{"compound": "orthorhombic CoPt3Ti3Al", "space_group": "C222", "method": "OFR2", "computed energy band gap [eV]": 0.00}
{"compound": "WNi2", "space_group": "C2/m", "method": "HSE06", "computed energy band gap [eV]": 0.00}
{"compound": "trigonal SrRuTeO6", "space_group": "P312", "method": "PBEsol", "remark": "doubtful: the gap is so narrow that the bands may be crossed or inverted", "computed energy band gap [eV]": 0.03}
{"compound": "monoclinic Ba4NiP", "space_group": "P2/m", "system": "same cell size and shape as Ba4PtP", "method": "PBEsol+DMFT", "computed energy band gap [eV]": 0.00}
{"compound": "tetragonal Zn2N", "space_group": "P42/mnm", "method": "HSE06", "computed energy band gap [eV]": 0.00}
{"compound": "SrAuAl2Ge", "space_group": "I4mm", "system": "at 1 GPa", "method": "r²SCAN", "computed energy band gap [eV]": 0.00}
{"compound": "orthorhombic Mn5Pt", "space_group": "Cmmm", "system": "[001]–[100] shear strain: +1.12%", "method": "PBEsol+DMFT", "computed energy band gap [eV]": 0.00}
{"compound": "tetragonal K2CdTiO4", "space_group": "I-4", "method": "PBEsol", "computed energy band gap [eV]": 2.99}
{"compound": "Ca3Au2Zn2Sb4", "space_group": "P-3m1", "system": "+1.2% biaxial strain in the (0001) plane", "method": "r²SCAN", "computed energy band gap [eV]": 0.00}
{"compound": "rhombohedral Pb3CdS2Se2", "space_group": "R3m", "system": "(11-20) biaxial strain, ε∥ = -2.25%, ε⊥ = 0", "method": "HSE06", "computed energy band gap [eV]": 0.89}
{"compound": "CrAs2", "space_group": "Pnn2", "system": "at 2.5 GPa", "method": "r²SCAN", "computed energy band gap [eV]": 0.00}
{"compound": "rhombohedral HfTiSnS6", "space_group": "R-3", "system": "uniaxial [11-20] strain of +2.25%", "method": "B1WC", "computed energy band gap [eV]": 1.13}
{"compound": "orthorhombic SrP6", "space_group": "Fddd", "system": "at 2 gigapascals", "method": "SOGGA", "computed energy band gap [eV]": 0.00}
{"compound": "triclinic C22H8S6", "space_group": "P-1", "system": "at 1 gigapascals", "method": "HSE06+D3", "remark": "doubtful: the cell isn't fully relaxed", "computed energy band gap [eV]": 1.52}
{"compound": "monoclinic Ta2O5", "space_group": "C2/m", "system": "uniaxial [001] strain of +2.4%", "method": "evGW@r²SCAN", "computed energy band gap [eV]": 6.04, "experiment": "unstrained Ta2O5 (phase not stated): band gap = 4.2 eV (300 K)"}
{"compound": "PbSnZn2Te4", "space_group": "C2/m", "system": "on the lattice of CdSnZn2Te4", "method": "HSE06", "computed energy band gap [eV]": 0.00}
{"compound": "trigonal ZrO2", "space_group": "P3121", "method": "HSE06@PBE", "computed energy band gap [eV]": 6.15, "experiment": "ZrO2 (phase not stated): band gap = 5.6 eV"}
{"compound": "Ga4Al3P2As5", "space_group": "Imm2", "method": "TASK", "computed energy band gap [eV]": 2.22}
{"compound": "rhombohedral SrReF6", "space_group": "R-3m", "method": "r²SCAN", "computed energy band gap [eV]": 2.64}
{"compound": "monoclinic C4H4O2", "space_group": "P21", "system": "(001) biaxial strain, ε∥ = +3%, ε⊥ = 0", "method": "evGW@r²SCAN", "computed energy band gap [eV]": 8.19}
{"compound": "trigonal Mg2SnS4", "space_group": "P-3m1", "method": "HSE06", "computed energy band gap [eV]": 2.83, "experiment": "Mg2SnS4 (orthorhombic, Pnma): band gap = 2.05 eV (approximate)"}
{"compound": "orthorhombic LiAgCu4Ga2S8", "space_group": "Amm2", "system": "at 10 gigapascals", "method": "r²SCAN", "computed energy band gap [eV]": 0.00}
{"compound": "monoclinic AlGaS2", "space_group": "Cm", "method": "r²SCAN0", "computed energy band gap [eV]": 3.33}
{"compound": "rhombohedral HfCoNiSi3", "space_group": "R3m", "system": "(0001) biaxial strain, ε∥ = +1.5%, ε⊥ = 0", "method": "PBEsol", "computed energy band gap [eV]": 0.00}
{"compound": "PbCu2SiTe4", "space_group": "I222", "method": "HSE06", "computed energy band gap [eV]": 0.64}
{"compound": "orthorhombic BiSbO4", "space_group": "Cmmm", "method": "HSE06", "computed energy band gap [eV]": 2.01}
{"compound": "cubic Au7Pb", "space_group": "Fm-3m", "method": "HSE06", "computed energy band gap [eV]": 0.00}
{"compound": "orthorhombic AgAlZr2O6", "space_group": "Pmm2", "method": "HSE06@PBE", "computed energy band gap [eV]": 3.12}
{"compound": "orthorhombic Mg2TlSbN4", "space_group": "Pmn21", "method": "evGW@r²SCAN", "computed energy band gap [eV]": 1.68}
{"compound": "monoclinic HfZrW2Se2Te6", "space_group": "Pm", "method": "HSE06", "computed energy band gap [eV]": 0.00}
{"compound": "monoclinic PdGeS2Se", "space_group": "C2/m", "system": "ε_biax = +1.5% in the (010) plane", "method": "HSE06", "computed energy band gap [eV]": 2.14}
{"compound": "orthorhombic Zn3Ge", "space_group": "Immm", "method": "WC", "computed energy band gap [eV]": 0.00}